DFT results

r2SCAN molecular dynamics gives the recoil ejection of Hf from the surface of reconstructed clean monoclinic HfO₂(001) in which each replaced O then gave way to 2 F, at 0.9 per nm² (0 K, 1.06 nm² cell, one trajectory: Hf kicked outward along the normal with 18.36 eV, 5 Hf-O and 1 Hf-F bonds to the surface, 1.20 Å below the topmost atom) a polar angle of the HfFO₂ flight direction upon escape from the surface of 19 degrees, an in-plane COM kinetic energy of the outgoing HfFO₂ as it escapes the surface of 0.26 eV, a KE_rot + KE_vib of HfFO₂ as it clears the surface of 1.02 eV, a total kinetic energy of the slab atoms at the moment the HfFO₂ comes clear of 1.54 eV and a displacement of the most displaced slab atom as the departing HfFO₂ clears the surface of 1.30 Å. r2SCAN molecular dynamics gives the recoil ejection of MoN from the surface of N-modified Mo(100) (1.3 N nm⁻² added to the bare surface) (single trajectory, E_recoil = 8.047 eV, whole-group kick of MoN (shared ligands counted) outward along the surface normal, 9 Mo-Mo + 4 N-Mo anchoring bonds, Mo depth 0.60 Å below the highest atom, 0.79 nm² cell at 0 K) a θ_exit (from the surface normal, as the Mo comes clear) of 41 degrees, an in-plane kinetic energy of Mo on leaving the surface of 0.30 eV, a kinetic energy of the substrate when Mo clears the surface of 0.91 eV and a maximum slab-atom displacement d_max as the Mo clears the surface of 0.24 Å. r2SCAN molecular dynamics gives the recoil ejection of Si(OH)2 from the surface of a-SiO₂ with OH (reconstructed) + 0.7 HF nm⁻² (recoil: 16.64 eV to whole Si(OH)₂, direction: outward normal, Si-O bonds to surface: 2, depth of group's Si below highest atom: 2.52 Å, cell: 1.45 nm², temperature: 0 K, one trajectory) (remark: a learned potential made the glass) a polar angle of the SiO(OH)₂ flight direction upon escape from the surface of 48 degrees, an in-plane COM kinetic energy of the outgoing SiO(OH)₂ as it escapes the surface of 1.44 eV, a KE_rot + KE_vib of SiO(OH)₂ as it clears the surface of 1.11 eV, a total kinetic energy of the slab atoms at the moment the SiO(OH)₂ comes clear of 1.84 eV and a displacement of the most displaced slab atom as the departing SiO(OH)₂ clears the surface of 2.05 Å.